In4AgCu3Te8 (Cm) / DFT-HSE06 (remark: doubtful: it includes the strain energy of another functional's geometry) / ΔE_f: -0.4 eV per atom
copper germanium telluride (Cu2GeTe3) (Cm), As incorporated on the Ge sublattice, site fraction 1/5 / r2SCAN-L (remark: doubtful: the average over energy may be far from the value at the Fermi level itself, and can even change the other way) / N(E) within ~0.4 eV of E_F: 0.276 states/eV per atom